{"formula": "Ba₂O₈P₂Zn", "sg": "C2/m", "xc": "AFQMC on cohesion (against r2SCAN)", "auxiliary-field quantum Monte Carlo correction to the cohesive energy [eV/atom]": -0.05}
{"formula": "Na2Ti2O5", "sg": "C2/m", "xc": "AFQMC on cohesion (against r2SCAN)", "auxiliary-field quantum Monte Carlo correction to the cohesive energy [eV/atom]": -0.14}
{"formula": "HgSe₄SiTl₂", "sg": "I4̄2m", "xc": "AFQMC on cohesion (against r2SCAN)", "auxiliary-field quantum Monte Carlo correction to the cohesive energy [eV/atom]": 0.12}
{"formula": "wurtzite GaP", "xc": "AFQMC on cohesion (against r2SCAN)", "auxiliary-field quantum Monte Carlo correction to the cohesive energy [eV/atom]": 0.12}
{"formula": "Br₂FHRa₂", "sg": "P4/nmm", "xc": "AFQMC on cohesion (against r2SCAN)", "auxiliary-field quantum Monte Carlo correction to the cohesive energy [eV/atom]": 0.04}
{"formula": "BaO₂Zn", "sg": "P3₁21", "xc": "AFQMC on cohesion (against r2SCAN+rVV10)", "auxiliary-field quantum Monte Carlo correction to the cohesive energy [eV/atom]": -0.24}
{"formula": "Li2CdGeSe4", "sg": "I-4", "xc": "AFQMC on cohesion (against r2SCAN)", "auxiliary-field quantum Monte Carlo correction to the cohesive energy [eV/atom]": 0.09}
{"formula": "anti-PbCl2-type Rb₂S", "xc": "AFQMC on cohesion (against r2SCAN)", "auxiliary-field quantum Monte Carlo correction to the cohesive energy [eV/atom]": 0.03}
{"formula": "cubic perovskite AgMgF3", "sg": "Pm-3m", "xc": "AFQMC on cohesion (against r2SCAN)", "auxiliary-field quantum Monte Carlo correction to the cohesive energy [eV/atom]": -0.04}
{"formula": "Mg2InPN4", "sg": "Pmn21", "xc": "AFQMC on cohesion (against r2SCAN)", "auxiliary-field quantum Monte Carlo correction to the cohesive energy [eV/atom]": 0.03}
{"formula": "vacancy-ordered double perovskite Cl₆Cs₂Sn", "xc": "AFQMC on cohesion (against r2SCAN+rVV10)", "auxiliary-field quantum Monte Carlo correction to the cohesive energy [eV/atom]": -0.03}
{"formula": "AlN", "xc": "AFQMC on cohesion (against r2SCAN)", "auxiliary-field quantum Monte Carlo correction to the cohesive energy [eV/atom]": 0.02}
{"formula": "AsP₃Si₂Zn₂", "sg": "C2", "xc": "AFQMC on cohesion (against r2SCAN)", "auxiliary-field quantum Monte Carlo correction to the cohesive energy [eV/atom]": 0.05}
{"formula": "Al2SbAs", "sg": "I-42d", "xc": "AFQMC on cohesion (against r2SCAN+rVV10)", "auxiliary-field quantum Monte Carlo correction to the cohesive energy [eV/atom]": -0.07}
{"formula": "AsLiMg", "sg": "F4̄3m", "xc": "AFQMC on cohesion (against r2SCAN)", "auxiliary-field quantum Monte Carlo correction to the cohesive energy [eV/atom]": -0.01}
{"formula": "AsCu₂LiS₄", "sg": "I4̄2m", "xc": "AFQMC on cohesion (against r2SCAN)", "auxiliary-field quantum Monte Carlo correction to the cohesive energy [eV/atom]": 0.01}
{"formula": "AlNaP", "sg": "C2/m", "xc": "AFQMC on cohesion (against r2SCAN)", "auxiliary-field quantum Monte Carlo correction to the cohesive energy [eV/atom]": 0.01}
{"formula": "ZnBeSe2", "sg": "I-42d", "xc": "AFQMC on cohesion (against r2SCAN)", "auxiliary-field quantum Monte Carlo correction to the cohesive energy [eV/atom]": 0.00}
{"formula": "CsSbO3", "sg": "R-3", "xc": "AFQMC on cohesion (against r2SCAN+rVV10)", "auxiliary-field quantum Monte Carlo correction to the cohesive energy [eV/atom]": -0.15}
{"formula": "AsKMg", "sg": "P4/nmm", "xc": "AFQMC on cohesion (against r2SCAN+rVV10)", "auxiliary-field quantum Monte Carlo correction to the cohesive energy [eV/atom]": -0.19}
{"formula": "stannite CuInSe₄Zn₂", "xc": "AFQMC on cohesion (against r2SCAN)", "auxiliary-field quantum Monte Carlo correction to the cohesive energy [eV/atom]": 0.04}
{"formula": "RbK2Au3P2", "sg": "R-3m", "xc": "AFQMC on cohesion (against r2SCAN+rVV10)", "auxiliary-field quantum Monte Carlo correction to the cohesive energy [eV/atom]": -0.20}
{"formula": "Ga₂MgS₂Se₂", "sg": "R3̄m", "xc": "AFQMC on cohesion (against r2SCAN+rVV10)", "auxiliary-field quantum Monte Carlo correction to the cohesive energy [eV/atom]": -0.07}
{"formula": "As₂BaO₈Sr₂", "sg": "R3̄m", "xc": "AFQMC on cohesion (against r2SCAN)", "auxiliary-field quantum Monte Carlo correction to the cohesive energy [eV/atom]": 0.00}
{"formula": "As₂Ba₂OSr₂", "sg": "I4/mmm", "xc": "AFQMC on cohesion (against r2SCAN)", "auxiliary-field quantum Monte Carlo correction to the cohesive energy [eV/atom]": -0.13}
{"formula": "LiTeO2Br", "sg": "P21/m", "xc": "AFQMC on cohesion (against r2SCAN)", "auxiliary-field quantum Monte Carlo correction to the cohesive energy [eV/atom]": 0.00}
{"formula": "defect chalcopyrite CdGa₂Se₄", "xc": "AFQMC on cohesion (against r2SCAN+rVV10)", "auxiliary-field quantum Monte Carlo correction to the cohesive energy [eV/atom]": -0.09}
{"formula": "RbSrBr3", "sg": "Imma", "xc": "AFQMC on cohesion (against r2SCAN+rVV10)", "auxiliary-field quantum Monte Carlo correction to the cohesive energy [eV/atom]": -0.05}
{"formula": "LiNa₂P", "sg": "P6₃/mmc", "xc": "AFQMC on cohesion (against r2SCAN+rVV10)", "auxiliary-field quantum Monte Carlo correction to the cohesive energy [eV/atom]": -0.04}
{"formula": "AlGeLiS₄", "sg": "I4̄", "xc": "AFQMC on cohesion (against r2SCAN)", "auxiliary-field quantum Monte Carlo correction to the cohesive energy [eV/atom]": 0.10}
{"formula": "BeCd₃S₄", "sg": "I4̄2m", "xc": "AFQMC on cohesion (against r2SCAN+rVV10)", "auxiliary-field quantum Monte Carlo correction to the cohesive energy [eV/atom]": -0.12}
{"formula": "Ba₃F₂In₂O₅", "sg": "I4/mmm", "xc": "AFQMC on cohesion (against r2SCAN)", "auxiliary-field quantum Monte Carlo correction to the cohesive energy [eV/atom]": -0.07}